crystal; method; remark; segregation energy from the Cu lattice interior, most stable bulk site as reference (negative = stable segregation) [eV]
diffusion of O along the Σ11 (113)[11̄0] symmetric tilt GB in fcc Cu; PBEsol; the same calculation in r2SCAN missed its lab check; -0.73